Calculated properties

compound  space group  system  method  remark  result
C  Fd-3m  Rh_C center, charge 0, spin 1/2, about C3v symmetry, nucleus: C with 3 C at 1.48 to 1.52 Å and 1 Rh at 1.83 Å, 3.09 Å from the atom with the most spin, mean of 3 alike  r2SCAN on HSE06 geometries  in a test radical the isotropic part was over 25% off the all-electron value  A_iso(¹³C) 1.59 MHz; dipolar ¹³C hyperfine coupling constant T (A∥ = a_iso + 2T) 2.99 MHz
bare GaN (10-10) substrate  -  O atom (bonded to O, and to N of the surface) of intact adsorbed O3, adsorbate coverage of 1.01 per nm²  r2SCAN+rVV10  at best metastable, as a reacted form is lower  O–O bond length 1.49 angstrom; adsorbate–surface O–N bond length 1.44 angstrom; height h above the top non-H atom of the adsorbate-free slab 1.3 angstrom
the transition state of the gas-phase oxidative addition IrCp + CH3OH → IrH(CH3O)Cp  -  singlet path  ωB97X-D3(BJ)  -  modulus of the imaginary frequency ω‡ 1160 cm-1; net Hirshfeld charge on the first reactant moiety 0.01 e
entrance-channel complex of the gas-phase RhCl3 + GeH4 → RhHCl2 + GeH3Cl exchange reaction  -  in the singlet electronic state  r2SCAN-D4//ωB97X-D3(BJ)  not checked against measurements; a ground state's spin is unsure  enthalpy at 298 K with respect to the infinitely separated reactants -66.4 kJ/mol
clean iridium (111) surface  -  ordered monolayer of the amine C18H39N (R-NH2 → RNH2*, R = octadecyl)  r2SCAN+rVV10 on rev-vdW-DF2 geometries  not checked against measurements; a thicker slab probably binds a little more strongly; a small difference, which magnifies errors  grafting energy per additional molecule between grafting densities of 3.93 and 4.49 nm⁻² (negative = favourable) -1.5 eV; grafting energy per additional molecule between grafting densities of 4.49 and 5.24 nm⁻² (negative = favourable) -1.1 eV
aqueous-phase hydrolysis of the Si-O linkage by H3O⁺ in the Si(OH)3-OSiH3 cluster representing SiO2  -  extra explicit waters: 4, etchant: 1 M, mechanism: associative  ωB97M-V/SMD//B3LYP-D4  this method missed its lab check; probably too high, as the hydronium must stay beside the bond  in vacuo electronic energy contribution to the free energy of activation at 25 °C -22.2 kJ/mol; solvation contribution to the Gibbs free energy of activation (implicit solvent, 25 °C) 39.2 kJ/mol; ΔZPVE term in ΔG‡ (25 °C) 5.8 kJ/mol; thermal enthalpy contribution to ΔG‡ at 25 °C -5.6 kJ/mol; −TΔS‡ at 25 °C 65.9 kJ/mol
the reaction Hf(MeCp)2(NH)* → Hf(MeCp)2* + NH* on Hf/N-terminated HfN(100)  -  -  harmonic transition-state theory on RPBE//rev-vdW-DF2  the barrier may be far too high, as the path may not begin at the reactant's lowest pose  log10 of the reverse rate coefficient in s⁻¹ per surface site at 300 °C, for unit coverages of the reacting species 5.2
TaC  Fm-3m  S_i center, S on the C site with the host atom pushed off it, p(S2) = 1 bar, assuming no compound formation  r²SCAN  not checked against measurements; the small cell strains the interstitial, raising its energy  log₁₀ ceq (dissolved S atoms per host atom, T = 100 °C) -90.9; log₁₀ ceq (dissolved S atoms per host atom, T = 400 °C) -52.4; log₁₀ ceq (dissolved S atoms per host atom, T = 800 °C) -34.4
amorphous indium-gallium oxide (2:1 In:Ga)  -  O atom (bonded to 4 In; 3.49 Å from the defect) at an O vacancy holding two H (charge 0; as two H on metals; the missing O was bonded to 2 In and 1 Ga; nearest metals Ga at 1.9 Å, In at 2.0 Å, In at 2.1 Å, In at 3.4 Å and In at 3.8 Å)  r²SCAN  not checked against measurements; a learned potential made the glass; the structure isn't a minimum in HSE06; includes a lasting rearrangement of the glass; with the core hole its sign may differ  initial-state O 1s core-level binding energy shift relative to the O average in the defect-free film 0.05 eV; O 1s binding energy shift without final-state effects, relative to the same atom in the absence of the defect 0.03 eV
H at an interstitial site near the interface between (001)-oriented bixbyite In2O3 and an amorphous Al2O3 overlayer  -  1.3 Å from interface 2 on the bixbyite In2O3 side, q = +1: bonded to 1 O, q = -1: bonded to 1 In  HSE06  one site in one model; its depth differs with its charge  net magnetic moment (spin only) in charge state -1 0.00 Bohr magnetons; d(H–In), shortest bond of the H atom, q = -1 1.679 angstrom; intrinsic atomic orbital charge, H atom, q = -1 -0.20 e
4H-SiC  -  V_Si–C_Si, h and k Si sites, moment 0 μB for q = 0 and 1 μB for q = -1, metastable structure for q = -1  HISS  the spin is unsure; may be a broken-symmetry spin state; other motions may carry the capture; such barriers missed their lab check, and real ones can be far lower  Marcus-theory energy barrier to electron capture, initial charge 0 0.91 eV
ordered Mg0.125Zn0.875Se  F-43m  Cl_Se center, ordered alloy, 16e, first shell 3 Zn and 1 Mg at 2.47 Å on average, optimal growth conditions for the defect, Δμ_Cl = -2.62 eV, Δμ_Se = -1.7 eV (elemental reference)  r2SCAN with HSE06 band edges  not checked against measurements  formation energy in the +1 charge state with the Fermi level at the valence band maximum -0.69 eV; formation energy in the -1 charge state with the Fermi level at the valence band maximum 5.00 eV; energy of defect formation with the Fermi level at the gap centre 0.56 eV
Si3H8* → SiH3SiHSiH3* + H* on Ni/Si-terminated NiSi(111) with 1.9 (EtCp) per nm² already adsorbed  -  periodic surface cell of 1.54 square nanometres  harmonic transition-state theory on RPBE//rev-vdW-DF2  the reactant is unbound in this method, so this means little  log10 of the forward rate coefficient in s⁻¹ at 200 °C 11.7; log10 of the forward rate coefficient in s⁻¹ at 300 °C 11.8; log10 of the forward rate coefficient in s⁻¹ at 400 °C 11.9
SiO2 on (001) silicon under 1.5% in-plane biaxial compression  -  Si atom (bonded to 4 O at 1.61 to 1.62 Å; bonded to the added O; 4.7 Å into the amorphous SiO2 from the interface) at interstitial O (charge -1; spin moment 1 μB; 4.1 Å into the amorphous SiO2 from the interface) in a stack  PBEsol ΔSCF on HSE06 geometries  atoms' shifts narrowly missed their lab check; one small model of the interface; includes a wider rearrangement of the stack; atoms move off their sites; a lower structure may be missing; the frozen core made Si's shifts 12% too large in test molecules; not converged with the cell's size  initial-state term of ΔEB(Si 2p) relative to the same atom in the defect-free model -0.42 eV
rutile TiO2 with 1 La for Ti and 1 Cl for O in 16 formula units  -  lowest arrangement found, stress-free, space group Cm, the ideal rutile cell's axes a ≤ b, single domain at 0 K and fixed strain  GGA-PBEsol  the same calculation in r2SCAN+rVV10 missed its lab check; the rutile cell can't hold a distortion that may lower it; functionals disagree on whether it's polar; the cell is polar, so this may be a frozen ferroelectric's response; its symmetry isn't settled; undoped rutile TiO2 comes out much too soft  secant permittivity along b between ±1 MV/cm 105; induced polarization along b at 1 MV/cm (stiffer sense) 8.62 μC/cm²; energy-storage density W at E = 1 MV/cm (E ∥ b, stiffer polarity) 3.20 J/cm³; field-induced polarization at 1 MV/cm along b in the softer sense 9.78 μC/cm²; stored energy density ∫E dP from 0 to 1 MV/cm along b, on the softer side of the P–E curve 4.16 J/cm³
SiO2(101) (α-cristobalite, single SiOH: 4.9 nm⁻²)  -  O atom (in C8H24N4O3Ta; bonded to 2 O) of the adsorbed product of the step O-Ta(NMe2)4* + O3 → O-Ta(NMe2)3(NMeCH2-OOOH)* (earlier: Ta(NMe2)5 binds at O-H and loses NMe2 as HNMe2), adsorbate coverage of 0.61 per nm²  r2SCAN ΔSCF on r2SCAN+rVV10 geometries  not checked against measurements; the product may have lower forms  initial-state part of the O 1s shift (relative to O bonded to 2 O in gaseous O3) -4.46 eV
corundum (Al2O3)  -  Zn_Al–Ge_Al, ground-state structure at each charge state q  HSE06  the supercell may bias an open shell's anisotropy; its two charges lie on unlike sites or axes; not checked against measurements  (+1/0) charge transition level above the VBM at -1.5% hydrostatic volume change 0.464 eV; (+1/0) charge transition level above the VBM at +1.5% hydrostatic volume change 0.446 eV; defect level E(+1/0) − Ev, (001) biaxial strain of -2% 0.452 eV; defect level E(+1/0) − Ev, (001) biaxial strain of +2% 0.268 eV; Fermi level above EV at which the stable charge state changes between +1 and 0, for the lowest-energy defect orientation at -1% strain under uniaxial stress along [100] 0.472 eV; Fermi level above EV at which the stable charge state changes between +1 and 0, for the lowest-energy defect orientation at +1% strain under uniaxial stress along [100] 0.443 eV
beta-Si3N4  P63/m  Hf on Si's site next to Si on N's site, charge 0, spin 1/2, on the N site with 3 Si at a mean 1.74 Å, about C1 symmetry, nucleus: Si with 3 N at 1.71 to 1.88 Å and 1 Si at 2.34 Å, 2.34 Å from the atom with the most spin  HSE06  -  Voronoi atomic spin population ρ 0.086 electrons; net p-electron spin within the atom's projector augmented-wave sphere 0.011 electrons; integrated d spin density inside the atomic PAW sphere 0.015 electrons
a shorted capacitor of polar (Pca21) Hf0.5Zr0.5O2 (111) between Pt(111) electrodes  -  6 cation planes thick, ordered alloy, fcc Pt strained to fit the film, abrupt single-domain model, polarization counted from cubic fluorite, polarized from bottom to top, with one O vacancy just under cation plane 6 from the bottom (by its place in the cubic fluorite), on a site that is fourfold in the bulk, one per 45 Å², neutral cell, planes counted from the interface that the polarization points away from  r2SCAN+rVV10  not checked against measurements; an electrode reconstructed  out-of-plane polar cation–anion displacement δz in cation plane 1 0.10 angstrom; out-of-plane polar cation–anion displacement δz in cation plane 2 0.14 angstrom; out-of-plane polar cation–anion displacement δz in cation plane 3 0.14 angstrom; out-of-plane polar cation–anion displacement δz in cation plane 4 0.13 angstrom; out-of-plane polar cation–anion displacement δz in cation plane 5 0.12 angstrom; out-of-plane polar cation–anion displacement δz in cation plane 6 0.45 angstrom
BP (F-43m) with O on 3.12% of the P sites (1.3×10²¹ cm⁻³)  -  periodic array of neutral dopants, at the undoped r2SCAN lattice, site symmetry 3m, no spin-orbit coupling  HSE06 on r2SCAN geometries  not checked against measurements  M_rms·V_cell for dopant scattering of electrons (q = 0.69 Å⁻¹, states 0.04 eV from Ec) 92 eV Å³
Hf(OH)3F + H2O → Hf(OH)4 + HF (gas-phase protonolysis)  -  -  PBE0-D3(BJ)//ωB97X-D3(BJ)  the same calculation in ωB97M-V missed its lab check on transition metals' reaction enthalpies  298 K reaction enthalpy 55.5 kJ/mol
CuI* → Cu* + I*, θ-CuAl2(001), Al-terminated, 21.9 Cu·nm⁻² pre-adsorbed  -  periodic surface cell of 1.46 square nanometres  RPBE//rev-vdW-DF2  the layer has a lower arrangement that the search missed; the barrier may be far too high, as the path may not begin at the reactant's lowest pose; the surface itself rearranges; counts from the reactant's rearranged layer; the top may be too high, as its layer is in a higher form than the reactant's; the layer is metastable; the top lies below the separated reactants or products  Ea,app (from the gas-phase reactant) -1.62 eV; ΔΔE_TS (covered − clean, each vs. gas phase) 0.51 eV
aqueous cleavage of the Si-C bond of Si(OH)2-CH2 in the ring Si(OH)2CH2(SiH2CH2) (a cluster model of SiC or SiCO) by water  -  direct reaction in pure water with 3 more waters included explicitly, no intermediate adduct  DLPNO-CCSD(T)/CBS//B3LYP-D4 plus ωB97M-V/SMD solvation  this method missed its lab check  overall free-energy barrier ΔG‡ (25 °C, largest climb from the reactants or any earlier minimum) 130.9 kJ/mol; log10 of the Eyring rate constant per bond (s⁻¹) in pure water at 25 °C -10.1
AlAs (F-43m) with Si on 3.12% of the Al sites (6.8×10²⁰ cm⁻³)  -  periodic array of neutral dopants, at the undoped r2SCAN lattice, no spin-orbit coupling  LAK on r2SCAN geometries  not checked against measurements  Fermi-surface band velocity as a fraction of the undoped band's, corrected for folding by the dopant superlattice 0.89; fraction of spectral weight remaining in the unfolded band at the Fermi surface (FS) 82 %; Si-projected weight of the band at EF 11 %; contribution of the replaced host atom to the band at the Fermi surface before doping 1.9 %